Calculated properties

[r²SCAN-D4//ωB97X-D3(BJ)] gaseous Co(C2H5)I(CO)2(NO) (remark: spin-contaminated): energy of the triplet relative to the singlet = 86.4 kJ/mol
[ωB97M-V//ωB97X-D3(BJ)] gaseous RhCl3 (remark: a ground state's spin is unsure): energy of the triplet relative to the singlet = 8.6 kJ/mol, energy of the quintet relative to the singlet = 30.4 kJ/mol
[PBE0-D3(BJ)] gaseous [VEt4]2 (remark: a ground state's spin is unsure; a species has a lower, rearranged form): energy of the triplet relative to the singlet = 0.0 kJ/mol
[PBE0-D3(BJ)//ωB97X-D3(BJ)] gaseous Ru(CH3O)Cl3 (remark: a ground state's spin is unsure): energy of the triplet relative to the singlet = 12.3 kJ/mol, energy of the quintet relative to the singlet = 11.4 kJ/mol
[ωB97M-V//PBE0-D3(BJ)] gaseous RhBr3 (remark: a ground state's spin is unsure): energy of the triplet relative to the singlet = 11.5 kJ/mol, energy of the quintet relative to the singlet = 37.4 kJ/mol
[PBE0-D3(BJ)//ωB97X-D3(BJ)] gaseous RuO2(OSi(OH)3)2: energy of the triplet relative to the singlet = 14.6 kJ/mol
[r²SCAN-D4//ωB97X-D3(BJ)] gaseous MoCpI(CO)2: energy of the triplet relative to the singlet = 3.7 kJ/mol
[r²SCAN-D4//ωB97X-D3(BJ)] gaseous RhH(acac)(NH2), acac: acetylacetonate: energy of the triplet relative to the singlet = 22.0 kJ/mol
[ωB97M-V//ωB97X-D3(BJ)] gaseous RuO2(SiH3O)2: energy of the triplet relative to the singlet = 35.0 kJ/mol
[PBE0-D3(BJ)//ωB97X-D3(BJ)] gaseous IrH(acac)Cl, acac: acetylacetonate: energy of the triplet relative to the singlet = 23.9 kJ/mol
[r²SCAN-D4//PBE0-D3(BJ)] gaseous Ni(triaz)2, triaz: 1,3-diisopropyltriazenido (remark: a ground state's spin is unsure; the program warned about an electronic state): energy of the triplet relative to the singlet = 29.1 kJ/mol
[PW6B95-D3(BJ)//ωB97X-D3(BJ)] gaseous Rh(C2H4)(acac), acac: acetylacetonate: energy of the triplet relative to the singlet = 39.2 kJ/mol
[PBE0-D3(BJ)] gaseous [WMe5]2: energy of the triplet relative to the singlet = 12.5 kJ/mol
[r²SCAN-D4//PBE0-D3(BJ)] gaseous Zr(OH)2 (remark: a ground state's spin is unsure): energy of the triplet relative to the singlet = -7.6 kJ/mol
[r²SCAN-D4//PBE0-D3(BJ)] gaseous Os(CO)3: energy of the triplet relative to the singlet = 36.2 kJ/mol